Task: estimate the DFT (r2SCAN) result for ScHfSi (Fmmm).
Answer: formation energy from the elements -0.64 eV atom⁻¹

Task: estimate the DFT (r2SCAN) result for monoclinic Li4CoFeS4 (lithium cobalt iron sulfide) (Cm).
Answer: maximum atomic magnetic moment μ_max 3.27 μ_B, J_s 0.00 T and magnetic energy difference ΔE = E_other − E_FM (lowest-energy other order) -104.4 meV per magnetic atom

Q: What does DFT (r2SCAN) give for cubic ordered W0.875Mo0.125 (Im-3m)?
A: The volume is 15.9 Å³ per atom.

Q: What does DFT (r2SCAN) give for the (130) surface of MoMn2B4 (Immm)?
A: The workfunction is 3.97 eV.

Q: What does r2SCAN+rVV10 give for orthorhombic Sc2S5 (scandium sulfide) (Imm2)?
A: The volume is 19.8 Å³ per atom.

Q: What does r2SCAN+rVV10 give for tetragonal MgCoTe3 (magnesium cobalt telluride) (P4/mmm)?
A: The formation energy from the elements is -0.17 eV atom⁻¹.

Q: What does DFT (r2SCAN) give for Y2TiO5 (P21/c)?
A: The calculated band-gap energy is 3.11 eV.

Task: estimate the r2SCAN+rVV10 result for triclinic NbS6SiSn2 (P1).
Answer: volume 22.9 Å³ per atom